YHg (space group Pm-3m)
functional: r²SCAN
300 K resistivity of 8-nm-wide square nanowires calculated with the r²SCAN functional: 43.4 micro-ohm cm

LaRu2GeAs (space group I4mm)
functional: r²SCAN
300 K resistivity of 8-nm-wide square nanowires calculated with the r²SCAN functional: 23.5 micro-ohm cm

Li2AgAl5 (space group P4/mmm)
functional: r²SCAN
300 K resistivity of 8-nm-wide square nanowires calculated with the r²SCAN functional: 10.6 micro-ohm cm

BaPt2Al2 (space group I4/mmm)
functional: r²SCAN
300 K resistivity of 8-nm-wide square nanowires calculated with the r²SCAN functional: 21.1 micro-ohm cm